First-principles data

r2SCAN run on tetragonal Zr₂FeNiIr₂Al₂ in P-4m2 finished: maximum spin moment within an atomic sphere = 1.86 μ_B
r2SCAN run on rhombohedral Ta₇Cr in R-3m finished: maximum spin moment within an atomic sphere = 2.65 μ_B
r²SCAN+U run on rhombohedral Na₃MnGa₃O₈ in R-3m finished: maximum spin moment within an atomic sphere = 2.69 μ_B
r²SCAN+U run on monoclinic Mn₂Ta₂O₇ in C2/m finished: maximum spin moment within an atomic sphere = 4.18 μ_B
r²SCAN+U run on monoclinic Ba₂CaNpO₆ in P2₁/c finished: maximum spin moment within an atomic sphere = 1.05 μ_B, ΔE (lowest non-altermagnetic order minus lowest altermagnetic order) = -0.4 meV per magnetic atom
r²SCAN+U run on Ag2ZnMnO4 in P2/m finished: maximum spin moment within an atomic sphere = 2.71 μ_B
r2SCAN run on hexagonal VMoN₂ in P6₃/mmc finished: maximum spin moment within an atomic sphere = 1.22 μ_B
r²SCAN+rVV10 run on monoclinic K₃LaCe₂Se₆ in C2/m finished: maximum spin moment within an atomic sphere = 1.01 μ_B
r2SCAN run on monoclinic Cr₂Mn₄Ga₃C₃ in C2/c finished: maximum spin moment within an atomic sphere = 2.73 μ_B, mean spin splitting ⟨ΔEs⟩ of the filled bands (topmost 1 eV) = 0.043 eV, mean spin-splitting energy over the first 1 eV of the unoccupied bands = 0.036 eV, maximum current spin polarization = 9 %, ΔE (lowest non-altermagnetic order minus lowest altermagnetic order) = 6.6 meV per magnetic atom
r2SCAN run on Cu3Au-type MnPd₃ finished: maximum spin moment within an atomic sphere = 4.18 μ_B [measured: MnPd3 (tetragonal, I4/mmm): ordered moment = 4.1 μB (for Mn, 77 K)]
r²SCAN+rVV10 run on orthorhombic Ba₂MnHfTe₅ in Cmc2₁ finished: maximum spin moment within an atomic sphere = 4.23 μ_B, ΔE (lowest non-altermagnetic order minus lowest altermagnetic order) = -28 meV per magnetic atom
r²SCAN+rVV10 run on Sc2PuI6 in C2/m finished: maximum spin moment within an atomic sphere = 5.41 μ_B
r2SCAN run on tetragonal NbVCu₂Ge₄ in P4mm finished: maximum spin moment within an atomic sphere = 0.25 μ_B
r2SCAN run on tetragonal TiMn₂Rh₃ in P4/mmm finished: maximum spin moment within an atomic sphere = 3.95 μ_B
r2SCAN run on orthorhombic NbCrSi in Pnma finished: maximum spin moment within an atomic sphere = 2.42 μ_B, ΔE (lowest non-altermagnetic order minus lowest altermagnetic order) = -295 meV per magnetic atom
r2SCAN run on rhombohedral Na₃NiCr₃S₈ in R-3m finished: maximum spin moment within an atomic sphere = 2.71 μ_B
r2SCAN run on monoclinic Tl₂PbRuF₈ in P2/m finished: maximum spin moment within an atomic sphere = 1.13 μ_B
r2SCAN run on tetragonal BaFe₂P₂ in I4/mmm finished: maximum spin moment within an atomic sphere = 2.55 μ_B
r²SCAN+U run on Suzuki-type Na₆MnCl₈ finished: maximum spin moment within an atomic sphere = 4.52 μ_B
r²SCAN+rVV10 run on orthorhombic Pa₂Br₈F in Immm finished: maximum spin moment within an atomic sphere = 0.45 μ_B
r2SCAN run on tetragonal La₂CoPtN in P4/mmm finished: maximum spin moment within an atomic sphere = 1.46 μ_B
r²SCAN+U+rVV10 run on CsAgCo2Cl6 in C2/c finished: maximum spin moment within an atomic sphere = 2.57 μ_B, ΔE (lowest non-altermagnetic order minus lowest altermagnetic order) = -0.3 meV per magnetic atom
r²SCAN+rVV10 run on monoclinic Tl₃PaPu₂Te₆ in C2/m finished: maximum spin moment within an atomic sphere = 5.22 μ_B
r2SCAN run on orthorhombic ZrMn₆Al₆ in Imm2 finished: maximum spin moment within an atomic sphere = 3.00 μ_B, ΔE (lowest non-altermagnetic order minus lowest altermagnetic order) = -53 meV per magnetic atom
r2SCAN run on Hf2Ti3Ga4 in P21/c finished: maximum spin moment within an atomic sphere = 0.89 μ_B, ΔE (lowest non-altermagnetic order minus lowest altermagnetic order) = -62 meV per magnetic atom
r2SCAN run on orthorhombic La₃Al₂Ge₂ in Immm finished: maximum spin moment within an atomic sphere = 0.20 μ_B
r2SCAN run on SrPtIrO6 in P312 finished: maximum spin moment within an atomic sphere = 1.01 μ_B
r²SCAN+U+rVV10 run on monoclinic CuUBr₆ in C2 finished: maximum spin moment within an atomic sphere = 1.21 μ_B
r2SCAN run on monoclinic Fe₃Rh₂Ir₄ in C2/m finished: maximum spin moment within an atomic sphere = 3.18 μ_B
r2SCAN run on tetragonal CoNi₅Cu₂ in I4/mmm finished: maximum spin moment within an atomic sphere = 2.12 μ_B
r2SCAN run on tetragonal MnPd₃Al₂ in P4/mmm finished: maximum spin moment within an atomic sphere = 4.23 μ_B
r2SCAN run on V4InGaN2 in P-6m2 finished: maximum spin moment within an atomic sphere = 0.98 μ_B, ΔE (lowest non-altermagnetic order minus lowest altermagnetic order) = -3.0 meV per magnetic atom